First-principles data

Within r2SCAN+rVV10, initially bare tetragonal SrTiO3(001), SrO-ended, after adsorbing 2.5 HBr per nm² (1.21 nm² cell) (remark: from a provisional projection) is found to have a mean ICOHP of the intact back bonds to O before the modification (surface Sr bonded to 1 Br of the added atoms) of -0.63 eV and a mean ICOHP of the intact back bonds to O after the modification (surface Sr bonded to 1 Br of the added atoms) of -0.61 eV.
initially bare α-MoO3(010), after replacing 0.8 O per nm² by S (surface area of 1.29 nm² per cell) was studied in r2SCAN+rVV10 (remark: from a provisional projection; the slab may be too thin), where its mean ICOHP of the intact back bonds to O before the modification (surface Mo bonded to 1 S of the added atoms) equals -5.58 eV and its mean ICOHP of the intact back bonds to O after the modification (surface Mo bonded to 1 S of the added atoms) equals -5.64 eV.